Computed values

- Ca2UO5 (space group P21/c): r²SCAN mean atoms-in-molecules (AIM) charge on Ca 1.61 e, mean atoms-in-molecules (AIM) charge on U 2.96 e, mean atoms-in-molecules (AIM) charge on O -1.24 e